[r²SCAN] monoclinic Mg3Al2Cd2 (Cm, #8): density of states within about 0.4 eV of the Fermi level = 0.356 states/eV per atom
[GGA-PBEsol] trigonal AuAg5 (P-3m1, #164), Cd at the Ag position (site 2 of 3), 1 in 20: density of states within about 0.4 eV of the Fermi level = 0.256 states/eV per atom
[GGA-PBE] cubic AgSb3 (Pm-3m, #221): density of states within about 0.4 eV of the Fermi level = 0.627 states/eV per atom
[r²SCAN] cubic Cr3Fe (Fm-3m, #225) (remark: not the ground state): density of states within about 0.4 eV of the Fermi level = 0.987 states/eV per atom, spin polarisation near the Fermi level = 45.53 %, largest spin moment on one atom = 2.035 μB
[GGA-PBEsol] tetragonal TaV2 (I41/amd, #141), Hf at the vanadium position, under -1.5% of biaxial strain in the (001) plane, 25% Hf (remark: doubtful: the average over energy may be far from the value at the Fermi level itself, and can even change the other way): density of states within about 0.4 eV of the Fermi level = 1.137 states/eV per atom
[rVV10] AuFeCr2Te6 (R3): density of states within about 0.4 eV of the Fermi level = 0.660 states/eV per atom, spin polarisation near the Fermi level = -17.58 %, largest spin moment on one atom = 2.890 μB
[r²SCAN] trigonal Ni3AgAl6 (P-3m1, #164): density of states within about 0.4 eV of the Fermi level = 0.216 states/eV per atom, energy of mixing from Ag2Al3 and Ni2Al3 in the P-3m1 structure = 18.33 meV/atom
[PW91] RuO2 (P42/mnm): density of states within about 0.4 eV of the Fermi level = 0.643 states/eV per atom
[r²SCAN] cubic In (Fm-3m, #225): density of states within about 0.4 eV of the Fermi level = 0.477 states/eV per atom
[GGA-PBEsol] hexagonal BiTaN2S (P-6m2, #187), Pb at the Bi position, 16.7% Pb: density of states within about 0.4 eV of the Fermi level = 0.203 states/eV per atom
[LDA] trigonal PtNiAl3 (P3m1, #156), Ga at the Ni position, 1 in 6: density of states within about 0.4 eV of the Fermi level = 0.218 states/eV per atom
[GGA-PBE] Co3Pt2Cu3 (P-4m2), Ir substituting for Pt (next to 4 Co and 8 Cu), 25% Ir: density of states within about 0.4 eV of the Fermi level = 1.059 states/eV per atom, spin polarisation near the Fermi level = -60.07 %, net spin moment of the cell = 12.85 μB, largest spin moment on one atom = 1.863 μB
[GGA-PBEsol] orthorhombic TiVGe4 (F222, #22), neutral Ti vacancy, 36-atom cell: density of states within about 0.4 eV of the Fermi level = 0.456 states/eV per atom
[GGA-PBEsol] tetragonal Au2InSn2Sb (P-4m2, #115), neutral Sn-on-Sb antisite defect, 24-atom cell: density of states within about 0.4 eV of the Fermi level = 0.407 states/eV per atom
[LDA] tetragonal MgAgSb (I-4m2, #119), neutral interstitial H, under +1.2% of biaxial strain in the (001) plane, 24-atom cell: density of states within about 0.4 eV of the Fermi level = 0.178 states/eV per atom
[revPBE] trigonal In2GaAs2Sb (P3m1, #156): density of states within about 0.4 eV of the Fermi level = 0.068 states/eV per atom
[vdW-DF-C09] trigonal ordered PtS0.75Se1.25 (P3m1, #156), Cl at the S position (site 1 of 3), 1 in 9: density of states within about 0.4 eV of the Fermi level = 0.268 states/eV per atom
[WC] orthorhombic ordered Zr0.5Ti0.5Si (Pmn21, #31), under -3% of biaxial strain in the (001) plane (on the ordered crystal's own axes): density of states within about 0.4 eV of the Fermi level = 0.365 states/eV per atom
[GGA-PBEsol] hexagonal NbSiC2 (P63mc, #186), neutral Nb vacancy, 32-atom cell: density of states within about 0.4 eV of the Fermi level = 0.278 states/eV per atom
[GGA-PBEsol] orthorhombic Ti3CoPd2Ge3 (Amm2, #38): density of states within about 0.4 eV of the Fermi level = 0.748 states/eV per atom, energy of mixing from TiPdGe and TiCoGe in the P31m structure = 9.509 meV/atom
[LDA] rhombohedral TiSn3S4Te4 (R3m, #160): density of states within about 0.4 eV of the Fermi level = 0.427 states/eV per atom
[r²SCAN] hexagonal RhCo (P-6m2, #187), under +2% of biaxial strain in the (0001) plane: density of states within about 0.4 eV of the Fermi level = 0.840 states/eV per atom, spin polarisation near the Fermi level = -43.14 %, largest spin moment on one atom = 2.181 μB
[GGA-PBE] trigonal HfZr2N3 (P-3m1, #164), Na at the Hf position, 25% Na: density of states within about 0.4 eV of the Fermi level = 0.292 states/eV per atom
[GGA-PBE] LaTiSi2 (Pmc21), Nb substituting for Ti, 25% Nb: density of states within about 0.4 eV of the Fermi level = 0.749 states/eV per atom